Computed values

Task: estimate the G0W0@r2SCAN result for Al2Ni5Zn (space group Cmmm).
Answer: lifetime of electrons at 2 eV by G0W0 7.4 fs, inelastic mean free path of electrons at 2 eV by G0W0 7.9 nm, inelastic mean free path of electrons at 5 eV by G0W0 2.1 nm, lifetime of holes at 2 eV by G0W0 2.5 fs and inelastic mean free path of holes at 2 eV by G0W0 0.3 nm

Task: estimate the r2SCAN+rVV10 result for HfNbSn (space group I4/mmm).
Answer: volume 20.7 Å³/atom

Q: What does HSE06 give for In4SnTe7 (space group Pc)?
A: The theoretical least direct gap is 1.82 eV.

Q: What does r²SCAN give for PtSc3Zn2 (space group P-3m1)?
A: The bulk modulus is 103 GPa.

Q: What does an independent-particle absorption spectrum (r2SCAN, shifted to HSE06's gap) give for SiPN3 (space group P21) (gap: HSE06, wavelength: 589, thickness: 500)?
A: The theoretical height of the onset of absorption above the band gap is 0.11 eV, the refractive index at 589 nm is 1.97 and the birefringence at 589 nm is 0.107.

Task: estimate the r²SCAN result for the (201) surface of SSc3Se3 (space group Cm).
Answer: surface energy 0.54 J/m2

Q: What does HSE06 give for ordered Sn0.5Ge0.25Si0.25 (space group I-42d) (temperature: 900)?
A: The lattice thermal conductivity in its best direction at 900 K by the Boltzmann equation in HSE06 is 15.26 W/(m K), the mean lattice thermal conductivity with one isotope of each element at 900 K by the Boltzmann equation in HSE06 is 15.27 W/(m K), the share of the heat-carrying phonons' scattering that is by four-phonon collisions at 900 K by the Boltzmann equation in HSE06 is 43.5 %, the free path beyond which half of the heat is carried at 900 K by the Boltzmann equation in HSE06 is 476.7 nm, the lattice thermal conductivity along a at 900 K by the Boltzmann equation in HSE06 is 15.26 W/(m K) and the lattice thermal conductivity along b at 900 K by the Boltzmann equation in HSE06 is 15.26 W/(m K).

Q: What does r2SCAN+rVV10 give for the (111) surface of Cs2NaBiCl6 (space group Fm-3m)?
A: The surface energy is 0.29 J/m2.